Computed values

Compound, System, Functional, Remark, Ta 4f7/2 core-level binding energy relative to E_F (calibrated against one experimental peak) [eV]
"bare cubic TaN(100), distorted", "surface Ta atom (bonded to 5 N, and to Cl of the adsorbate; 0.6 Å below the adsorbate-free surface's top heavy atom; one of 2 alike) beside intact adsorbed SiH2Cl2, coverage 0.65 per nm²", RPBE ΔSCF on r²SCAN+rVV10 geometries, "its lab check passed, but had no case like this; the thin slab distorts; the surface is metastable, as it has a lower form; the slab is probably too thin, so it may be 0.4 eV off; its calibration, in a metal, may not carry over; at best metastable, as a reacted form is lower", 23.77